Within PBE0-D3(BJ)//ωB97X-D3(BJ), the gas-phase dissociative ionization e⁻ + BHEt2 → BEt2⁺ + H + 2 e⁻ (remark: not checked against measurements) is found to have a thermochemical threshold Eth(0 K) of 10.13 eV. Within CCSD(T)//ωB97X-D3(BJ), the gas-phase ion-pair formation e⁻ + SiH2=NH → SiHNH⁺ (rearranged) + H⁻ + e⁻ (parent molecule: silanimine) (remark: not checked against measurements) is found to have a thermochemical threshold Eth(0 K) of 8.75 eV. the gas-phase dissociative ionization e⁻ + MgH(OEt) → Mg(OEt) + H⁺ + 2 e⁻ was studied in B2GP-PLYP-D3(BJ)//ωB97X-D3(BJ) (remark: not checked against measurements), where its thermochemical threshold Eth(0 K) equals 16.44 eV. the gas-phase dissociative ionization e⁻ + La(iPr-fmd) → La⁺ + iPr-fmd + 2 e⁻ (iPr-fmd: N,N'-diisopropylformamidinato) was studied in PBE0-D3(BJ)//ωB97X-D3(BJ) (remark: not checked against measurements; a ground state's spin is unsure; an atom's spin-orbit lowering may be too small), where its thermochemical threshold Eth(0 K) equals 9.76 eV. Within B2GP-PLYP-D3(BJ)//ωB97X-D3(BJ), the gas-phase dissociative electron attachment e⁻ + AsH(NH2) → As(NH2)⁻ + H (remark: not checked against measurements) is found to have a thermochemical threshold Eth(0 K) of 2.17 eV. dissociative electron ionisation of an isolated GeF2(OH) molecule into GeF(OH)⁺, atomic fluorine and 2 outgoing electrons was studied in PBE0-D3(BJ)//ωB97X-D3(BJ) (remark: not checked against measurements), where its thermochemical threshold Eth(0 K) equals 13.40 eV. the gas-phase dissociative ionization e⁻ + Mo(NtBu)Br → Mo(NtBu)⁺ + Br + 2 e⁻ was studied in r2SCAN-D4//ωB97X-D3(BJ) (remark: not checked against measurements), where its thermochemical threshold Eth(0 K) equals 10.39 eV. Within r2SCAN-D4//ωB97X-D3(BJ), the gas-phase dissociative ionization e⁻ + PHMe → PMe⁺ + H + 2 e⁻ (remark: not checked against measurements) is found to have a thermochemical threshold Eth(0 K) of 12.11 eV. Within CCSD(T)//ωB97X-D3(BJ), the gas-phase dissociative ionization e⁻ + GaCl3(AsH3) → GaCl3 + AsH3⁺ + 2 e⁻ (remark: not checked against measurements) is found to have a thermochemical threshold Eth(0 K) of 10.22 eV. Within ωB97M-V//ωB97X-D3(BJ), the capture of a free electron by vapor-phase FeF(CO)2 with dissociation to FeF(CO)⁻ + CO (remark: not checked against measurements; a ground state's spin is unsure; spin-contaminated) is found to have a thermochemical threshold Eth(0 K) of -0.52 eV. the gas-phase dissociative ionization e⁻ + TaCl3(NMe2) → TaCl3 + NMe2⁺ + 2 e⁻ was studied in PBE0-D3(BJ)//ωB97X-D3(BJ) (remark: not checked against measurements; a ground state's spin is unsure; the ion is taken intact, though it has a lower isomer), where its thermochemical threshold Eth(0 K) equals 12.48 eV. the gas-phase dissociative electron attachment e⁻ + PH(NHMe)2 → P(NHMe)2 + H⁻ was studied in B2GP-PLYP-D3(BJ)//ωB97X-D3(BJ) (remark: not checked against measurements), where its thermochemical threshold Eth(0 K) equals 2.69 eV.